crystal  symmetry  case  theory  remark  result  measured
Cs3TeO4F  P-43m  -  PBEsol  -  Poisson's ratio from the Hill-averaged bulk and shear moduli 0.329; longitudinal wave velocity of the polycrystalline aggregate 2.843 km s⁻¹; transverse sound velocity v_t of the polycrystalline aggregate 1.435 km s⁻¹; Debye temperature derived from elastic moduli 162.5 K  -
γ′-Ni3Ga  -  -  HISS  doubtful  volume per atom 11.2 Å³ per atom  -
silver copper aluminum sulfide AgCu2AlS4  I-42m  -  PET-OMat-S (machine-learned potential)  -  stiffness matrix element C44 21.70 GPa; Poisson's ratio from the Hill-averaged bulk and shear moduli 0.397  -
titanium silicide Ti3Si  Pm-3n  -  PBEsol  without LO-TO splitting  highest Γ-point phonon frequency 319 1/cm  -
K5RbTe2F2  I4/mmm  -  r²SCAN  -  electron effective mass m* 0.29 m_e  -
PtAg5  P4/mmm  -  PBEsol  -  ρ_ph(300 K) in the ab plane 2.644 micro-ohm cm; phonon resistivity ρ_ph parallel to c at T = 300 K 3.208 micro-ohm cm; electron-phonon interaction constant lambda 0.150; electron mean free path λ (300 K) 36.39 nm  -
Ga3BP4  R3m  -1% uniaxial strain parallel to [0001]  r²SCAN  -  strain energy E_s 1.217 meV/atom; uniaxial tensile stress (negative in compression) -2.154 GPa  -
intermetallic Li2Cu  I4/mmm  -  HSE06  -  volume per atom 15.2 Å³ per atom  -
Cd6TeS4Se  Cm  -  HSE06  -  volume per atom 27.5 Å³ per atom  -
SiBiS3  P-31m  -  rVV10  -  incompressibility 30 GPa  -
intermetallic Mg2Sc2Ni  I4/mmm  -1% (001) biaxial strain  PBEsol  without LO-TO splitting  highest Γ-point phonon frequency 273 1/cm  -
BaCuZn2  R3m  -  r²SCAN  -  length of lattice vector a 4.337 Å; lattice constant c 17.29 Å; ρ 5.865 g cm⁻³; average nearest-neighbor distance 2.697 Å  -
indium gallium aluminum nitride InGaAlN3  Cm  +1.6% (010) biaxial strain  r²SCAN  -  theoretical lowest direct band-gap energy E_dir 1.439 eV  -
CsCl-type H4NF  -  -  G0W0+BSE  -  ground-state direct-exciton binding energy 1.084 eV; E_opt (first bright exciton) 8.879 eV; index of refraction at 589 nm (excitons included) 1.555  H4NF (solid, P63mc): refractive index = 1.315 (at 589 nm, hexagonal)
intermetallic Nb3VAu4Al4  C2/m  -  MACE-MPA-0 (machine-learned potential)  -  volume per atom 16.5 Å³ per atom  -
ZrSi2O6  P-31m  -  OFR2  -  directional harmonic mean hole mass ⟨1/m_h*⟩⁻¹ 1.686 m_e  -
AlAsO4  F-43m  -  PET-MAD-S 1.6 (machine-learned potential)  without LO-TO splitting  highest Γ-point phonon frequency 1106 1/cm  -
hafnium molybdenum silicide HfMoSi  Fmmm  -  PBEsol  -  bulk resistivity at room temperature 49.0 micro-ohm cm  -
SnGe4C7  P3m1  -  r²SCAN+SOC  -  volume per atom 11.7 Å³ per atom  -
In2AlNAs2  I-4m2  +1% (001) biaxial strain  r²SCAN  -  volume per atom 22.0 Å³ per atom  -
V3Mo3Au2  R32  -  r²SCAN  -  net spin moment 0.34 Bohr magnetons per atom  -
strontium zinc phosphide SrZnP  C2/m  -  PBEsol  -  electron effective mass m* 0.49 m_e  -
Sn3Se4Te2  P3m1  -  rVV10  -  minimum optical phonon frequency ω_min at the Γ point (imaginary modes negative) 17.42 1/cm  -
Cd2MgSeTe2  C2  -  PBEsol  -  transverse sound velocity v_t of the polycrystalline aggregate 1.769 km s⁻¹; Debye temperature derived from elastic moduli 196.7 K  -
CdHgTe2  Pmm2  -  Stillinger-Weber (force field)  without LO-TO splitting  highest Γ-point phonon frequency 199 1/cm  -
delafossite AgInO2  R-3m  -2% uniaxial strain along [11-20]  DSH  -  theoretical E_g 2.30 eV  unstrained AgInO2 (R-3m): band gap = 2.0 eV
WMoGe2Si2  Cm  -  r²SCAN  -  D(E) averaged from about 0.2 eV below to about 0.2 eV above E_F 0.100 states/eV per atom; isotropically averaged Drude plasma energy 2.444 eV; (ρλ)_avg over directions 53.78 10⁻¹⁶ Ω m²  -
Ca3S2Se  P-3m1  -2.4% biaxial strain in the (10-10) plane  r²SCAN  -  strain energy E_s 11.26 meV/atom; mean in-plane stress σ_∥ (positive = tensile) -3.123 GPa  -
intermetallic MnCu4In  F-43m  +3% uniaxial strain parallel to [110]  LDA  -  net spin moment 0.66 Bohr magnetons per atom  -
4H-ZnS  P63mc  at a pressure of 5 GPa  DD-RSH-CAM  -  theoretical lowest direct band-gap energy E_dir 4.221 eV  ZnS (4H, P63mc) at ambient pressure: band gap = 3.85 eV
lanthanum yttrium hydride LaYH4  P4/mmm  SL with (m, n) = (1, 1)  BEEF-vdW  -  volume per atom 13.5 Å³ per atom  -
VF5  P4/n  at 1.5 GPa  r²SCAN+D3(BJ)  without LO-TO splitting  highest Γ-point phonon frequency 782 1/cm  -